First-principles data

Calculations on CrSn2 in P6222 (+1.5% biaxial strain in the (0001) plane) with DFT-PBEsol yield a density of states N(E) averaged over approximately E_F ± 0.2 eV of 0.704 states/eV per atom, a spin polarization around the Fermi energy of 8.57 %, a largest single-site spin moment (m_max) of 2.579 μ_B, a strain energy per atom of 3.419 meV atom⁻¹ and a mean in-plane stress (negative in compression) of 2.001 GPa.